Computed values

## ScHfFeGe2 (C2/m)
r2SCAN+rVV10 results
formation enthalpy: -0.6 eV atom⁻¹

## Mo2WRu4Co (C2/m, monoclinic)
PET-OMat-S (machine-learned potential) results
formation enthalpy: 0.1 eV atom⁻¹

## Ti3VCo4 (P4/mmm, tetragonal)
optPBE-vdW results
formation enthalpy: -0.3 eV atom⁻¹

## YZr2Rh4Zn (R-3m, rhombohedral)
MACE-MPA-0 (machine-learned potential) results
formation enthalpy: -0.7 eV atom⁻¹

## MgRh5P (P4/mmm, tetragonal)
r²SCAN results
formation enthalpy: -0.4 eV atom⁻¹

## Tl2PdF3Cl (Amm2, orthorhombic)
GGA-PBEsol results
formation enthalpy: -1.3 eV atom⁻¹

## Ni4CuSe8 (F-43m, cubic)
r²SCAN results
remark: doubtful: the cells may be in different spin or electronic states, so their differences needn't come from the stated change
formation enthalpy: -0.3 eV atom⁻¹

## RuCo2Ni2Al5 (R3m, rhombohedral)
r²SCAN results
remark: doubtful: it includes the strain energy of another functional's geometry
formation enthalpy: -0.7 eV atom⁻¹

## VBSbO (P4/nmm, tetragonal)
GGA-PBEsol results
formation enthalpy: -0.2 eV atom⁻¹

## ordered K0.75Rb0.25Cl2F (I4/mmm, tetragonal)
PET-MAD-S 1.6 (machine-learned potential) results
formation enthalpy: -1.5 eV atom⁻¹

## SrPdGa (P-62m, hexagonal)
GGA-PBEsol results
formation enthalpy: -0.6 eV atom⁻¹

## MnGa4 (Im-3m)
TM results
remark: doubtful: it includes the strain energy of another functional's geometry
formation enthalpy: -0.2 eV atom⁻¹

## CeRu2Sb2 (I4/mmm)
r²SCAN results
formation enthalpy: -0.5 eV atom⁻¹

## Be4CdSnS6 (P2/m, monoclinic)
r²SCAN results
remark: doubtful: it includes the strain energy of another functional's geometry
formation enthalpy: -0.5 eV atom⁻¹

## La2Ti2HfZrPt4 (C222)
SevenNet-0 (machine-learned potential) results
remark: doubtful: it relaxed to a cell whose proportions differ from the given one's by over 8%
formation enthalpy: -0.9 eV atom⁻¹

## Ba2AgCd4Al3 (P-4m2, tetragonal)
PBEsol+D3(BJ) results
remark: doubtful: it includes the strain energy of another functional's geometry
formation enthalpy: -0.2 eV atom⁻¹

## Nb4WB6 (Cmmm, orthorhombic)
PET-OMat-S (machine-learned potential) results
formation enthalpy: -0.6 eV atom⁻¹

## InAlTeS2 (Cm, monoclinic)
rVV10 results
formation enthalpy: -0.7 eV atom⁻¹

## MnAuAg (I4mm, tetragonal)
rMS-RPBEl results
remark: doubtful: it includes the strain energy of another functional's geometry
formation enthalpy: -0.2 eV atom⁻¹

## W2Ru (P-3m1, trigonal)
rVV10 results
remark: doubtful: it includes the strain energy of another functional's geometry
formation enthalpy: 0.2 eV atom⁻¹

## Cd2SnS3 (C2/m, monoclinic), atomic ordering with C2/m symmetry
rev-vdW-DF2 results
remark: doubtful: it includes the strain energy of another functional's geometry
formation enthalpy: -0.6 eV atom⁻¹

## Ti2FeRuCo2Al2 (P-4m2, tetragonal)
GGA-PBEsol results
formation enthalpy: -0.7 eV atom⁻¹

## ordered Ga0.5Al0.5P0.625As0.375 (P3m1, trigonal)
PET-OMat-S (machine-learned potential) results
formation enthalpy: -0.5 eV atom⁻¹

## NbRuCu4 (F-43m)
r2SCAN+rVV10 results
formation enthalpy: 0.0 eV atom⁻¹